According to harmonic transition-state theory on optB88-vdW//rev-vdW-DF2, H2_ad → 2 H_ad on Mo(111) (remark: the same calculation in rev-vdW-DF2 missed its lab check on barriers) has a base-10 logarithm of the forward reaction rate constant in s⁻¹ at 200 °C of 12.4, a base-10 logarithm of the forward reaction rate constant in s⁻¹ at 300 °C of 12.5, a base-10 logarithm of the forward reaction rate constant in s⁻¹ at 400 °C of 12.5, a log10 of the backward rate constant in site⁻¹ s⁻¹ at 300 °C and unit coverages of 4.5 and a reactive sticking coefficient at 300 °C (log10) of -0.7. At the r2SCAN+rVV10 level, the reaction O-H* + HfCp(NMe2)3 → O-Hf(C5H5)(NMe2)2* + HNMe2 (HfCp(NMe2)3 = (cyclopentadienyl)tris(dimethylamido)hafnium) on Cu2O(100) with 5.6 bridging OH per 100 Å² (model for the native oxide on copper) (1.43 nm² cell) shows a QTAIM charge of the reacting O atom at the transition state of -1.23 e, a QTAIM charge of the reacting H atom at the transition state of 0.56 e, a QTAIM charge of the reacting Hf atom at the transition state of 2.39 e and a QTAIM charge of the reacting N atom at the transition state of -1.24 e. According to DD-RSH-CAM, Si_i in Ga1 In1 O4 Zn1 [R3m] (remark: the guest may have taken a host atom's site; this charge state isn't settled) has a shortest Si–O bond length, q = +4 of 1.62 Å and a shortest Si–O bond length, q = +3 of 1.63 Å. At the HSE06 hybrid DFT level, Ba_Ti in anatase (TiO2) shows a shortest Ba–O bond length, q = 0 of 2.35 Å, a displacement of Ba from the lattice site in charge state 0 of 0.98 Å, a shortest Ba–O bond length, q = -2 of 2.31 Å and a displacement of Ba from the lattice site in charge state -2 of 0.58 Å. At the r2SCAN+rVV10 with HSE06 band edges + a hydrogenic model with r2SCAN's band mass level, Li_Sn in romarchite (SnO) (in the growth that favours it most, with chemical potentials relative to the elements of -1.95 eV for Li and 0 eV for Sn) (remark: an unsure finite-size correction; not checked against measurements) shows a formation energy (charge 0, Fermi level at VBM) of 0.51 eV. At the harmonic transition-state theory on rev-vdW-DF2 level, the dissociation of adsorbed SiI2N(CH3)2 into adsorbed N(CH3)2 and SiI2 on the Si-terminated (112) surface of tetragonal WSi2 (remark: this method missed its lab check on barriers; a pose with a barely broken bond is lower) shows a log10 of the backward rate constant in site⁻¹ s⁻¹ at 300 °C and unit coverages of 10.1. According to r2SCAN on HSE06 geometries, Na_In in bixbyite In2O3 [Ia-3] (charge -1, spin 1/2, on the In site with 6 O at a mean 2.18 Å, about C1 symmetry, nucleus: In with 6 O at 2.15 to 2.22 Å, 4.54 Å from the atom with the most spin) (remark: this charge is never the stable one; the isotropic part lacks core polarization) has an indium-115 isotropic HFC constant of -41.9 MHz and an anisotropic ¹¹⁵In hyperfine interaction constant b (A∥ = a + 2b) of 1.45 MHz. According to PBE0-D3(BJ), the gas-phase reaction SiF3(OiPr) → SiF3 + OiPr (remark: not checked against measurements) has a BDE_298 of 504.1 kJ/mol and a reaction entropy at a temperature of 298 K and a pressure of 1 bar of 176 J/(mol K).